With rSCAN, we obtain for tetragonal CoNiSi4 (#141) a DOS within ~0.4 eV of EF of 0.181 states/eV per atom.

With PBEsol, we obtain for cubic Ba4Sb3 (#220) (remark: doubtful) a DOS within ~0.4 eV of EF of 0.628 states/eV per atom.

With PW91, we obtain for tetragonal PtAl (#123) a DOS within ~0.4 eV of EF of 0.342 states/eV per atom.

With PBEsol, we obtain for monoclinic NbTi3O8 (#10) (-0.5% biaxial strain in the (010) plane) (remark: doubtful) a DOS within ~0.4 eV of EF of 0.330 states/eV per atom.

Calculations on MgZn2-type ScFe2 (spins alternating (11-20) planes) with PBEsol yield a DOS within ~0.4 eV of EF of 1.396 states/eV per atom and a spin polarisation of the electronic states near the Fermi level of -7.07 %.

Calculations on hexagonal WN (#186) with PBE yield a DOS within ~0.4 eV of EF of 0.394 states/eV per atom.

With PBEsol, we obtain for hexagonal TiNbVN3 (#187) (P-6m2 order with 14% unlike pairs) a DOS within ~0.4 eV of EF of 0.466 states/eV per atom.

With PBEsol, we obtain for orthorhombic HfNbTi2O8 (#65) (remark: doubtful) a DOS within ~0.4 eV of EF of 0.348 states/eV per atom and a spin polarisation of the electronic states near the Fermi level of 35.37 %.

Calculations on trigonal AuNiSn2 (#156) with PBE yield a DOS within ~0.4 eV of EF of 0.442 states/eV per atom.

Calculations on monoclinic VSn3S8 (#10) (-2.4% uniaxial strain along [010], other dimensions held) with PBE+D3(BJ) yield a DOS within ~0.4 eV of EF of 0.306 states/eV per atom, a spin polarisation of the electronic states near the Fermi level of 45.72 %, a highest spin moment of any atom of 0.716 Bohr magnetons, an E_strain of 5.246 meV/atom and a uniaxial stress (tension positive) of -3.344 GPa.

Calculations on Ir3Ge7-type Mo3Sb7 (+1.5% uniaxial strain along [111], other dimensions held) with r2SCAN yield a DOS within ~0.4 eV of EF of 0.817 states/eV per atom, an E_strain of 3.004 meV/atom and a uniaxial stress (tension positive) of 2.965 GPa.

Calculations on orthorhombic ZrV3Si8 (#21) with LDA yield a DOS within ~0.4 eV of EF of 0.425 states/eV per atom.

With LDA, we obtain for MoAs (P63/mmc) a DOS within ~0.4 eV of EF of 0.541 states/eV per atom.

With GFN1-xTB (tight binding), we obtain for orthorhombic Nb2MoReS8 (#25) a DOS within ~0.4 eV of EF of 0.357 states/eV per atom.

With optB88-vdW, we obtain for tetragonal IrCoNi2Si8 (#99) a DOS within ~0.4 eV of EF of 0.233 states/eV per atom.

With WC, we obtain for monoclinic ZrNbSi4 (#12) a DOS within ~0.4 eV of EF of 0.397 states/eV per atom.